1. a-InGaZnO$_{4}$ (cooling rate 3 K/ps), O atom (bonded to 3 Ga; 2.48 Å from the defect) at interstitial H (charge -1; as a hydroxyl; nearest metals Ga at 2.4 Å, In at 2.5 Å, In at 2.8 Å, In at 3.2 Å and Zn at 3.3 Å): DFT (r2SCAN) (remark: not checked against measurements; a learned potential made the glass; it may ionize in a larger cell; metals trap two of the electrons, and in HSE06 such forms are almost never as stable as charge +1; includes a lasting rearrangement of the glass; without the cell's charged background, about 0.2 eV higher per unit of positive charge; with the core hole its sign may differ) initial-state O 1s core-level binding energy shift relative to the O average in the defect-free film -0.26 eV, initial-state O 1s core-level shift (CLS) from the same atom's binding energy in the pristine structure -0.08 eV